Computed values

Compound; Symmetry; Theory; Result
ScFe2Ge2; I4/mmm; r²SCAN; "V_zz(Ge) 4.18 ×10²¹ V/m²; Ge quadrupolar asymmetry parameter η_Q 0.00; magnitude of the Ge quadrupole coupling constant 19.8 MHz; highest nuclear quadrupole resonance frequency of germanium 3.30 MHz"
Ca8Pd2Cu; No. 8; r²SCAN; "V_zz(Pd) -7.33 ×10²¹ V/m²; Pd quadrupolar asymmetry parameter η_Q 0.43; magnitude of the Pd quadrupole coupling constant 117 MHz; highest nuclear quadrupole resonance frequency of palladium 33.9 MHz; V_zz(Cu) 1.29 ×10²¹ V/m²; Cu quadrupolar asymmetry parameter η_Q 0.95"
TlZnInF6; No. 74; r²SCAN; "V_zz(Tl) -14.0 ×10²¹ V/m²; Tl quadrupolar asymmetry parameter η_Q 0.29; V_zz(Zn) -3.58 ×10²¹ V/m²; Zn quadrupolar asymmetry parameter η_Q 0.18; magnitude of the Zn quadrupole coupling constant 10.6 MHz; highest nuclear quadrupole resonance frequency of zinc 3.15 MHz"
ZrNb3C4; Cmmm; r²SCAN; "V_zz(Zr) -0.77 ×10²¹ V/m²; Zr quadrupolar asymmetry parameter η_Q 0.09; magnitude of the Zr quadrupole coupling constant 3.29 MHz; highest nuclear quadrupole resonance frequency of zirconium 0.987 MHz"
Dy2SiO4Se; Pbcm; r²SCAN; "V_zz(Si) 2.34 ×10²¹ V/m²; Si quadrupolar asymmetry parameter η_Q 0.14; V_zz(Se) 4.43 ×10²¹ V/m²; Se quadrupolar asymmetry parameter η_Q 0.84"
Sr2AgAl3; No. 8; r²SCAN; "V_zz(Ag) 5.29 ×10²¹ V/m²; Ag quadrupolar asymmetry parameter η_Q 0.11"
CaPd6Bi; No. 123; r²SCAN; "V_zz(Ca) -0.63 ×10²¹ V/m²; Ca quadrupolar asymmetry parameter η_Q 0.00; magnitude of the Ca quadrupole coupling constant 0.622 MHz; highest nuclear quadrupole resonance frequency of calcium 0.133 MHz; V_zz(Bi) 4.41 ×10²¹ V/m²; Bi quadrupolar asymmetry parameter η_Q 0.00"
skutterudite EuOs4Sb12; -; r2SCAN+rVV10; "V_zz(Eu) 0.00 ×10²¹ V/m²; V_zz(Sb) -21.7 ×10²¹ V/m²; Sb quadrupolar asymmetry parameter η_Q 0.43; magnitude of the Sb quadrupole coupling constant 285 MHz; highest nuclear quadrupole resonance frequency of antimony 82.6 MHz"
Ba2NiGe; No. 160; r2SCAN+rVV10; "V_zz(Ni) 3.59 ×10²¹ V/m²; Ni quadrupolar asymmetry parameter η_Q 0.00; magnitude of the Ni quadrupole coupling constant 14.0 MHz; highest nuclear quadrupole resonance frequency of nickel 7.02 MHz; V_zz(Ge) -1.39 ×10²¹ V/m²; Ge quadrupolar asymmetry parameter η_Q 0.00"
Ac2H2TeS; P-3m1; r²SCAN; "V_zz(Te) 7.51 ×10²¹ V/m²; Te quadrupolar asymmetry parameter η_Q 0.00; V_zz(S) 0.24 ×10²¹ V/m²; S quadrupolar asymmetry parameter η_Q 0.00; magnitude of the S quadrupole coupling constant 0.405 MHz; highest nuclear quadrupole resonance frequency of sulfur 0.202 MHz"
CaLaNiRh; No. 38; r²SCAN; "V_zz(Ca) 1.57 ×10²¹ V/m²; Ca quadrupolar asymmetry parameter η_Q 0.47; magnitude of the Ca quadrupole coupling constant 1.55 MHz; highest nuclear quadrupole resonance frequency of calcium 0.325 MHz; V_zz(La) -2.46 ×10²¹ V/m²; La quadrupolar asymmetry parameter η_Q 0.35"
SrRhAl9; No. 194; r²SCAN; "V_zz(Sr) -1.75 ×10²¹ V/m²; Sr quadrupolar asymmetry parameter η_Q 0.00; magnitude of the Sr quadrupole coupling constant 12.9 MHz; highest nuclear quadrupole resonance frequency of strontium 2.15 MHz; V_zz(Rh) -0.90 ×10²¹ V/m²; Rh quadrupolar asymmetry parameter η_Q 0.00"